{"formula": "α-cristobalite SiO2(101) with a single-silanol density of 4.9 nm⁻²", "case": "band of the bend of CH bonded to two C and Hf (mixed with the C-C stretch of CH bonded to two C and Hf; the 4th highest in wavenumber of 6 such; 2 modes per cell) at the reacting site before the step O-Hf(C5H5)(NMe2)(OH)* + H2O → O-Hf(C5H5)(OH)2* + HNMe2 (earlier: HfCp(NMe2)3 binds at O-H and loses NMe2 as HNMe2, then H2O replaces the grafted group's NMe2 with OH, releasing HNMe2), 1.6 nm² cell", "xc": "rev-vdW-DF2", "remark": "such values missed their lab check in r2SCAN+rVV10", "harmonic wavenumber (intensity-weighted mean) [cm-1]": 1005}